First-principles data

Si(110)-H surface, reaction Si2H6(g) + H* → Si2H5* + H2(g) (exchange with a surface group; the molecule's Si atom gives one of its own H atoms to the leaving group, and takes the surface's) at a surface Si atom, lateral cell area of 1.25 nm² | ωB97M-V//r2SCAN+rVV10 with a CCSD(T) cluster correction (remark: not checked against measurements) | energy of adsorption before reaction, with negative values for bound states -0.28 eV | energy of reaction between isolated reactants and isolated products -0.25 eV | ΔE<sub>rxn</sub> from the separated reactants to the adsorbed products, prior to desorption -0.31 eV | desorption energy of the gas-phase product 0.06 eV
OH-terminated α-cristobalite SiO<sub>2</sub>(101), 4.9 single SiOH/nm², reaction O-MoCl4* + iPrOH → O-MoCl3(OiPr)* + HCl (co-reactant's ligand exchange; following O-H* + MoCl5 → O-MoCl4* + HCl; the grafted Mo is bonded to one O of the surface), lateral cell area of 1.63 nm² | HSE06-D3(BJ)//r2SCAN+rVV10 with a CCSD(T) cluster correction (remark: not checked against measurements) | energy of adsorption before reaction, with negative values for bound states -1.19 eV | energy of reaction between isolated reactants and isolated products -0.04 eV | ΔE<sub>rxn</sub> from the separated reactants to the adsorbed products, prior to desorption -0.35 eV | desorption energy of the gas-phase product 0.30 eV